r2SCAN predicts that PdGe2 [Pnnm] has a bulk modulus of 113 GPa.
PBEsol gives Ho5S7 [C2/m] a bulk modulus of 87 GPa.